Formula; Space group; Case; Functional; D(E) averaged from about 0.4 eV below to about 0.4 eV above EF [states/eV per atom]
Si1 Ta2; Pnma; neutral silicon monovacancy (V_{Si}), periodic cell with 24 atoms; HISS; 0.317
Al4 Ca2 In1 Pt3; P-4m2; yttrium atom occupying a calcium lattice site (Y_{Ca}), x_Y = 25%; HSE06; 0.413
ZrCuGa; P-6m2; -; HSE06; 0.295
Ag5Al; Cmmm; -; BEEF-vdW; 0.302
C1 Mg2 O1 Sc6; Fm-3m; zinc atom occupying a magnesium lattice site (Zn_{Mg}), 1 out of 6; r²SCAN+SOC; 0.760
As1 Cu3 S4; Pmn21; platinum atom occupying an arsenic lattice site (Pt_{As}), 1 out of 4; optPBE-vdW; 0.338
AuCu3In; C2/c; Ag substituting for In, 1 in 6; PBEsol; 0.291
In2 Pd3 S2; R-3m; selenium atom occupying a sulfur lattice site (Se_{S}), 1 out of 8; AM05; 0.445
LuCuAs2; P4/nmm; Au substituting for Cu, 1 in 8; vdW-DF-cx; 0.243
Ag1 Al5 Cu2; Cm; gallium atom occupying an aluminum lattice site (Ga_{Al}) (next to 3 Ag, 5 Al and 5 Cu), 1 out of 15; rVV10; 0.290
Au1 In1 Ni2 Sb1; P3m1; -; PBEsol; 0.445
K2 La1 O6 Ru1; Fm-3m; barium atom occupying a potassium lattice site (Ba_{K}), 1 out of 6; SG4; 0.528